DFT results

| Formula | Symmetry | Functional | Result |
|---|---|---|---|
| ZnNaKH4 | P21/m, No. 11 | DFT (r2SCAN) | average Bader volume of K 21.9 Å³; average Bader volume of Na 9.7 Å³; average Bader volume of Zn 16.7 Å³; average Bader volume of H 13.0 Å³ |
| CoWP | Pnma, No. 62 | DFT (r2SCAN) | average Bader volume of W 13.3 Å³; average Bader volume of Co 9.8 Å³; average Bader volume of P 12.8 Å³ |
| Ca4ZnCoSi4O14 | P-4 | r2SCAN+U | average Bader volume of Ca 12.5 Å³; average Bader volume of Zn 10.0 Å³; average Bader volume of Co 10.7 Å³; average Bader volume of Si 2.9 Å³; average Bader volume of O 16.0 Å³ |
| InTl3Li6 | P21/m, No. 11 | DFT (r2SCAN) | average Bader volume of Li 4.0 Å³; average Bader volume of Tl 41.9 Å³; average Bader volume of In 44.5 Å³ |
| MoLiSiO4 | Cmcm, No. 63 | r2SCAN+U | average Bader volume of Li 3.1 Å³; average Bader volume of Mo 12.2 Å³; average Bader volume of Si 2.9 Å³; average Bader volume of O 13.8 Å³ |
| Al5Mg | P1, No. 1 | DFT (r2SCAN) | average Bader volume of Mg 6.1 Å³; average Bader volume of Al 19.1 Å³ |
| Ti2RhPdAl2 | P-6m2 | DFT (r2SCAN) | average Bader volume of Ti 10.9 Å³; average Bader volume of Rh 26.0 Å³; average Bader volume of Pd 24.4 Å³; average Bader volume of Al 8.6 Å³ |
| GaNb2Sb3 | P-4m2, No. 115 | DFT (r2SCAN) | average Bader volume of Nb 16.1 Å³; average Bader volume of Ga 16.4 Å³; average Bader volume of Sb 24.8 Å³ |
| SnSc4Te4 | C2/m, No. 12 | r2SCAN+rVV10 | average Bader volume of Sc 12.1 Å³; average Bader volume of Sn 38.0 Å³; average Bader volume of Te 40.9 Å³ |
| Cr2PdAg2S6 | C2/m, No. 12 | DFT (r2SCAN) | average Bader volume of Ag 26.1 Å³; average Bader volume of Pd 13.6 Å³; average Bader volume of Cr 9.5 Å³; average Bader volume of S 23.4 Å³ |
| CaFeZnP | P4/nmm | DFT (r2SCAN) | average Bader volume of Ca 14.6 Å³; average Bader volume of Fe 11.4 Å³; average Bader volume of Zn 25.4 Å³; average Bader volume of P 23.9 Å³ |
| C11H15ClN2O2 | P21/m, No. 11 | r2SCAN+rVV10 | average Bader volume of C 8.9 Å³; average Bader volume of H 6.1 Å³; average Bader volume of O 16.2 Å³; average Bader volume of N 9.6 Å³; average Bader volume of Cl 28.8 Å³ |